Computed values

orthorhombic titanium cobalt silicide (TiCoSi) (space group Pnma, no. 62) by r2SCAN meta-GGA => formation energy -0.76 eV per atom
trigonal barium calcium gold germanide (BaCaAu₂Ge₂) (space group P-3m1, no. 164) by DFT (PBE) => formation energy -0.68 eV per atom
cubic sodium strontium aluminum fluoride (NaSrAlF₆) (space group F-43m, no. 216) by DFT (PBE) => formation energy -3.45 eV per atom
orthorhombic GaEuBS₄ (space group I222, no. 23) by r2SCAN meta-GGA => formation energy -1.17 eV per atom
cubic Sr₂TlGa intermetallic (space group Fm-3m, no. 225) by r2SCAN meta-GGA => formation energy -0.44 eV per atom
In2ZrCl6 (space group Fm-3m) by r2SCAN+rVV10 => formation energy -1.69 eV per atom
tetragonal Ca₃S₂Br₂ (space group I4/mmm, no. 139) by vdW-DF-cx => formation energy -2.12 eV per atom
orthorhombic rubidium actinium titanium oxide (RbAcTi₂O₆) (space group C222₁, no. 20) by r2SCAN meta-GGA => formation energy -3.20 eV per atom
monoclinic cerium rhenium boride (CeRe₅B₄) (space group P2/m, no. 10) by r2SCAN meta-GGA => formation energy -0.22 eV per atom
trigonal potassium bismuth tin selenide (K₂Bi₂SnSe₆) (space group P-31m, no. 162) by r2SCAN+rVV10 => formation energy -0.76 eV per atom
rhombohedral potassium rhodium sulfide (KRhS₂) (space group R-3m, no. 166) by r2SCAN meta-GGA => formation energy -0.94 eV per atom
monoclinic cesium hafnium oxide (Cs₂HfO₃) (space group C2/m, no. 12) by r2SCAN+rVV10 => formation energy -2.55 eV per atom
orthorhombic manganese(III) fluoride (MnF₃) (space group Immm, no. 71) by r2SCAN+U => formation energy -2.66 eV per atom [experiment: MnF3 (C2/c): formation enthalpy -1071 kJ/mol (298.15 K)]
tetragonal cesium strontium vanadium oxide (Cs₂SrV₄O₁₂) (space group P4/mmm, no. 123) by DFT (PBE) => formation energy -2.52 eV per atom
monoclinic Ag₄Cs₃C₁₆Cl₇ (space group Pm, no. 6) by r2SCAN+rVV10 => formation energy -0.61 eV per atom
triclinic rubidium lead scandium oxide (Rb₂₃Pb₈Sc₁₅O₃₀) (space group P-1, no. 2) by r2SCAN+rVV10 => formation energy -2.38 eV per atom